Rb2Ni2CoS4 in Fmmm, orthorhombic; r2SCAN; shortest Co–S distance 2.20 Å; shortest Ni–S distance 2.21 Å; shortest Rb–S distance 3.37 Å
NiRu3Al4 in Pmmm, orthorhombic; r2SCAN; average interband dielectric loss factor ε″ over the 800–2500 nm band 23